GFN1-xTB (tight binding) gives ordered Si0.5Ge0.5 (P-3m1, No. 164) (ε_biax = +4.5% in the (0001) plane) a lowest optical phonon at the zone centre (negative if imaginary) of 41.74 cm⁻¹.

GGA-PBE predicts that WPt (P4/mmm) (-4.5% uniaxial strain along [110], other dimensions held) has a lowest optical phonon at the zone centre (negative if imaginary) of 102.8 cm⁻¹.

PBE+D3(BJ) gives HgSe2 (Pa-3) (on the lattice of HgS2) a lowest optical phonon at the zone centre (negative if imaginary) of -35.96 cm⁻¹.

GGA-PBEsol predicts that rock-salt calcium selenide (+1.12% shear deformation between [001] and [110]) has a lowest optical phonon at the zone centre (negative if imaginary) of 181.2 cm⁻¹, a mean electronic relative permittivity of 5.842 and a long-wavelength refractive index (mean over directions) of 2.417. Experimentally, unstrained CaSe (B1, Fm-3m) has a refractive index of 2.274 (at 589 nm). Experimentally, unstrained CaSe (rock-salt, Fm-3m) has an electronic permittivity of 5.1.

Vashishta (force field) predicts that zinc-blende indium phosphide (F-43m, No. 216) (ε_biax = +1.5% in the (001) plane) has a lowest optical phonon at the zone centre (negative if imaginary) of 308.7 cm⁻¹.

GGA-PBEsol gives Ga4Al2P3Sb3 (Pm, No. 6) a lowest optical phonon at the zone centre (negative if imaginary) of 42.63 cm⁻¹.

MACE-MPA-0 (machine-learned potential) gives Li2AuP (P63/mmc, No. 194) ((0001)-plane biaxial strain: +2.4%, cell clamped out of plane) a lowest optical phonon at the zone centre (negative if imaginary) of 17.57 cm⁻¹.

PET-OMat-S+D3(BJ) (machine-learned potential) gives α-quartz SiO2 (P3121) (-1% biaxial strain in the (0001) plane) a lowest optical phonon at the zone centre (negative if imaginary) of 128.9 cm⁻¹.

MACE-MPA-0 (machine-learned potential) gives LaYAl2O6 (I-42m, No. 121) a lowest optical phonon at the zone centre (negative if imaginary) of -138.6 cm⁻¹.

EAM (force field) gives NiAg3 (P4/mmm, No. 123) (ε_[110] = -1%, uniaxial) a lowest optical phonon at the zone centre (negative if imaginary) of 81.70 cm⁻¹.

PET-OMAD-S (machine-learned potential) gives ZrWGeSi3 (Amm2, No. 38) a lowest optical phonon at the zone centre (negative if imaginary) of 129.7 cm⁻¹.

PBE+D3(BJ) predicts that KH2N (P42/ncm, No. 138) has a lowest optical phonon at the zone centre (negative if imaginary) of 47.12 cm⁻¹, a mean electronic relative permittivity of 2.847, a long-wavelength refractive index (mean over directions) of 1.687 and a birefringence (extraordinary less ordinary index) of -0.093.

GGA-PBE predicts that Cd2AsBr (P3m1, No. 156) has a lowest optical phonon at the zone centre (negative if imaginary) of 28.42 cm⁻¹.

r²SCAN gives Si3Sn (P-4m2) (-0.8% biaxial strain in the (001) plane) a lowest optical phonon at the zone centre (negative if imaginary) of 105.1 cm⁻¹.

PET-OMAD-S (machine-learned potential) predicts that PbSi2N4 (Cc, No. 9) has a lowest optical phonon at the zone centre (negative if imaginary) of 68.87 cm⁻¹.

PET-OMAD-S (machine-learned potential) predicts that ordered Hf0.25Zr0.25Ti0.5Si (Pmmm, No. 47) has a lowest optical phonon at the zone centre (negative if imaginary) of -26.74 cm⁻¹.

r2SCAN+rVV10 gives 2H graphite (carbon) ((0001)-plane biaxial strain: +3%, cell clamped out of plane) (remark: doubtful) a lowest optical phonon at the zone centre (negative if imaginary) of 40.22 cm⁻¹.

GGA-PBEsol predicts that ordered Hf0.5Zr0.5O2 (P-4m2, No. 115) (ε_biax = +1.6% in the (001) plane) has a lowest optical phonon at the zone centre (negative if imaginary) of 49.14 cm⁻¹ and a mean electronic relative permittivity of 5.388.

Stillinger-Weber (force field) gives Hg2ZnS2Se (P3m1, No. 156) (ε_[1-100] = -1%, uniaxial) a lowest optical phonon at the zone centre (negative if imaginary) of 45.41 cm⁻¹.

GGA-PBEsol gives ordered Ge0.75Si0.25 (P3m1, No. 156) a lowest optical phonon at the zone centre (negative if imaginary) of 57.55 cm⁻¹.

MACE-MPA-0+D3(BJ) (machine-learned potential) gives PrBiTe2Cl2 (P4mm) a lowest optical phonon at the zone centre (negative if imaginary) of -30.69 cm⁻¹.

GGA-PBEsol predicts that LiNbF3 (P63/mmc, No. 194) has a lowest optical phonon at the zone centre (negative if imaginary) of -138.4 cm⁻¹.

Stillinger-Weber (force field) gives CdHgZn2S4 (P3m1) a lowest optical phonon at the zone centre (negative if imaginary) of 52.93 cm⁻¹.

CHGNet 0.3.0 (machine-learned potential) predicts that PbTiO3 (PTO) (Amm2, No. 38) (at the lattice parameters of PbZrO3) has a lowest optical phonon at the zone centre (negative if imaginary) of -232.9 cm⁻¹.